Computed values

formula; space group; system; method; remark; isotropic HFCC of ²⁹Si [MHz]; axial component b of the ²⁹Si hyperfine tensor (A∥ = a + 2b) [MHz]
diamond cubic Si; Fd-3m; interstitial C next to interstitial N, charge 0, spin 1/2, about Cs symmetry, nucleus: Si with 4 Si at 2.33 to 2.36 Å, 5.14 Å from the atom with the most spin, mean of 2 alike; DD-PBE0 on HSE06 geometries; the isotropic part lacks core polarization; -15.2; -1.88